{"compound": "monoclinic hafnium(IV) oxide", "space_group": "P2_1/c", "system": "yttrium–tantalum complex (Y_Hf–Ta_Hf), ground-state configuration in each charge state", "method": "HSEsol", "remark": "the supercell may bias an open shell's anisotropy; not checked against measurements", "slope of the formation energy with tensile biaxial strain in the (001) plane (charge -1, Fermi level at the valence band top) [meV/%]": -107, "slope of the formation energy with tensile strain under uniaxial stress along [100] (charge -1, Fermi level at the valence band top) [meV/%]": -83}
{"compound": "alpha-aluminum(III) oxide", "system": "nitrogen–hafnium complex (N_O–Hf_Al), ground-state configuration in each charge state", "method": "HSE06 hybrid DFT", "remark": "the supercell may bias an open shell's anisotropy; not checked against measurements", "slope of the formation energy with tensile biaxial strain in the (001) plane (charge -1, Fermi level at the valence band top) [meV/%]": -512, "slope of the formation energy with tensile strain under uniaxial stress along [100] (charge -1, Fermi level at the valence band top, minimum over orientations) [meV/%]": -201, "slope of the formation energy with tensile strain under uniaxial stress along [100] (charge -1, Fermi level at the valence band top, maximum over orientations) [meV/%]": -144}